First-principles data

formula; symmetry; system; functional; remark; result; experiment
hexagonal CsNaSe; P-6m2; -; r2SCAN+D3(BJ); -; calculated band gap 2.2 eV; -
hexagonal Sr2NiCuSb2; P-6m2; (0001) biaxial strain, ε = -2.4%; r2SCAN; -; volume 25 Å³ per atom; -
trigonal CoAu2In2; P3m1; -; PET-OMat-S (machine-learned potential); -; bulk modulus 85 GPa; -
tetragonal ScZr2Al; I-4m2; -; HSE06; -; calculated band gap 0.0 eV; -
monoclinic ditantalum pentoxide; C2/m; under 9 GPa pressure; B1WC; -; calculated band gap 3.5 eV; Ta2O5 (phase not stated) at ambient pressure: band gap 3.9 eV
tetragonal Sc2Zr2CoNiZn2; I4mm; -; LDA+SOC; doubtful: it includes the strain energy of another functional's geometry; energy of mixing from ScZrCoZn and ScZrNiZn in the P4mm structure -15.04 meV/atom; -
cubic Sn6SiO8; F-43m; -; r2SCAN; doubtful: it includes the strain energy of another functional's geometry; energy of formation -1.7 eV per atom; -
tetragonal ordered Sc0.25In0.25Al0.5N; P-4m2; under 7.5 GPa pressure; r2SCAN; -; lowest optical phonon at the zone centre (negative if imaginary) 114.8 cm⁻¹; -